{"compound": "BiOI", "system": "sheet, +0.75% biaxial strain in its plane", "method": "PBEsol", "electron affinity [eV]": 4.86}
{"compound": "rocksalt cerium nitride", "system": "-0.5% (111) biaxial strain", "method": "LDA", "density of states within about 0.2 eV of the Fermi level [states/eV per atom]": 1.360, "mean Fermi velocity [10⁵ m/s]": 2.109}
{"compound": "cubic uranium antimonide", "space_group": "Pm-3m, No. 221", "method": "HSE06", "calculated band gap [eV]": 0.00, "experiment": "USb (NaCl type, Fm-3m): band gap = 0 eV (metallic, no gap)"}
{"compound": "orthorhombic PbSnS2", "space_group": "Amm2, No. 38", "system": "-0.5% (001) biaxial strain", "method": "LDA", "remark": "doubtful: the gap is so narrow that the bands may be inverted", "electron effective mass [electron masses]": 0.20}